Calculations on a (0001) slab of rhombohedral Mg₃V₂O₈ (space group No. 166) (4.6 Å thick film) with PBEsol yield a surface energy γ of 1.98 J/m2.
Calculations on a (101̄1) slab of rhombohedral MoPd₄ (space group No. 166) (9.5 Å thick film) with MACE-MPA-0 (machine-learned potential) yield a surface energy γ of 1.70 J/m2.
Calculations on the (001) surface of UPb2TeO8 (space group P21/c) (7.9 Å film) with HSE06 yield a surface energy γ of 0.53 J/m2.
Calculations on a (1 1 0) slab of orthorhombic MoPd₂ (space group No. 63) (8.3 Å thick film) with MACE-MPA-0 (machine-learned potential) yield a surface energy γ of 2.15 J/m2.
Calculations on the (100) surface of LaCu2GaSn (space group P4/nmm) (6.6 Å film) with r²SCAN+SOC (remark: doubtful: the cells may differ in a second way, such as a distortion that only some of them made, so their differences needn't come from the stated change) yield a surface energy γ of 1.28 J/m2.
Calculations on a (1 1 0) slab of tetragonal Sc₄AuGa₃ (space group No. 123) (4.7 Å thick film) with SevenNet-l3i5 (machine-learned potential) yield a surface energy γ of 0.88 J/m2.
Calculations on a (1 0 0) slab of tetragonal Tb₂BiO₂ (space group No. 139) (7.7 Å thick film) with PET-OMat-S (machine-learned potential) yield a surface energy γ of 0.85 J/m2.
With PBEsol, we obtain for a (1 0 0) slab of tetragonal LaRhPdIn₂ (space group No. 129) (6.8 Å thick film) a surface energy γ of 1.11 J/m2.